compound & space group & system & method & mean outward relaxation of the nearest neighbours around the defect [Å] & maximum host-atom displacement Δr_max [Å] \\
\hline
SnS2 & Fd-3m & neutral S vacancy, 24-atom supercell & DFT-PBEsol & 0.076 & 0.484 \\
B82-Zr2Al & - & neutral Al vacancy, 36-atom supercell & DFT-PBEsol & -0.041 & 0.353 \\
Al2PAs & Pmn21 & neutral As-on-P antisite, 32-atom cell & DFT-PBEsol & 0.061 & 0.062 \\
SrGa2Se4 & Cccm & neutral Ga vacancy, 28-atom cell & DFT-r2SCAN & -0.170 & 0.836 \\
Na2Cd3S4 & P-43m & neutral Na vacancy (site 2 of 2), 36-atom supercell & DFT-PBEsol & -0.118 & 0.118 \\
tetragonal WSi2 & - & neutral W vacancy, 27-atom supercell & DFT-PBE & -0.029 & 0.043 \\
ordered KTa0.5Nb0.5O3 & P4/mmm & neutral O vacancy (next to 2 Ta), 30-atom supercell & DFT (LDA) & 0.147 & 0.193 \\
ordered Ge0.125Si0.875 & R3 & neutral antisite Si on the Ge sublattice, 32-atom supercell & DFT-PBEsol & -0.045 & 0.057 \\
costibite CoSbS & Pmn21 & neutral antisite Sb on the Co sublattice, 24-atom supercell & DFT-PBEsol & 0.281 & 0.357 \\
Zr4CN3 & Pm-3m & neutral antisite C on the N sublattice, 32-atom supercell & DFT-PBEsol & -0.013 & 0.019 \\
C54 TiSi2 & Fddd & neutral Ti vacancy, 36-atom cell & DFT-PBEsol & -0.040 & 0.126 \\
alpha′-Ag3In & Pm-3m & neutral antisite In on the Ag sublattice, 32-atom supercell & DFT-PBE & 0.038 & 0.084 \\